Calculated properties

Crystal & Symmetry & expt. & Method & Remark & Result \\
\hline
In$_{3}$AsTeSe$_{2}$ & Cm & - & r2SCAN and r2SCAN+rVV10 & signs depend on the cell's orientation & lattice-mediated part of the Pockels coefficient r$_{42}$ 2.75 pm/V; lattice-mediated part of the Pockels coefficient r$_{23}$ 1.03 pm/V; lattice-mediated part of the Pockels coefficient r$_{53}$ 0.70 pm/V; lattice-mediated part of the Pockels coefficient r$_{31}$ 0.23 pm/V; lattice-mediated part of the Pockels coefficient r$_{11}$ 0.89 pm/V; lattice-mediated part of the Pockels coefficient r$_{62}$ 1.38 pm/V \\
lithium calcium phosphate (LiCaPO$_{4}$) & P31c & - & r2SCAN meta-GGA & - & vibrational frequency with the highest IR intensity 981 cm⁻¹; I$_{IR}$ of the strongest band 778 km/mol; combined IR intensity of all vibrational modes 4135 km/mol; frequency of the highest polar LO mode 1143 cm⁻¹ \\
BaGa2Se4 & Cccm & - & r2SCAN meta-GGA & - & temperature coefficient of the band gap at 300 K -0.48 meV/K; energy gap shift due to zero-point motion -97 meV; band-gap renormalisation ΔE$_{g}$ at T = 300 K -197 meV; E$_{g}$(300 K) − E$_{g}$(0 K) -100 meV; orientationally averaged clamped-ion permittivity 5.50 \\
B2 potassium iodide & - & KI (B1, Fm-3m): refractive index = 1.6666 (at 589 nm); KI (NaCl type, Fm-3m): electronic permittivity = 2.69 & r2SCAN and r2SCAN+rVV10 & - & ε$_{∞}$ 3.13; ε$_{ionic}$ 4.40; RI 1.77; double refraction 0.000; reflectance R (hν < E$_{g}$) 0.077; α$_{e}$ 7.55 Å³ per formula unit \\